First-principles data

Q: What does PBEsol give for Sr3InO (Pm-3m)?
A: The electron-phonon resistivity at 300 K is 88.5 μΩ·cm.

Q: What does PBEsol give for trigonal Sn7Ge3Si2 (P3m1, No. 156)?
A: The atomic volume is 29.1 A^3/atom.

Task: estimate the r²SCAN result for InGa2P3 (Cmc21) (+1.2% biaxial strain in the (100) plane).
Answer: lowest optical-branch frequency at the BZ center (negative for an imaginary mode) 56.64 cm^-1, mean high-frequency relative permittivity 9.448 and n_∞ (orientational average) 3.074

Q: What does MACE-MPA-0 (machine-learned potential) give for LiNaSO4 (I-4) (remark: without LO-TO splitting)?
A: The ω_max(Γ) is 1034 cm^-1.